Computed values

At the r2SCAN level, Ca5Si3 in I4/mcm shows a shear elastic modulus of 31 GPa and a Young modulus of 75 GPa.
At the r2SCAN level, Hf5CuSb3 in P63/mcm shows a shear elastic modulus of 73 GPa and a Young modulus of 185 GPa.
At the r2SCAN level, Rh5Y4Zr in P4/mmm shows a shear elastic modulus of 36 GPa and a Young modulus of 98 GPa.
According to r2SCAN+U, Li2O6TiV2 in C2/m has a shear elastic modulus of 62 GPa and a Young modulus of 156 GPa.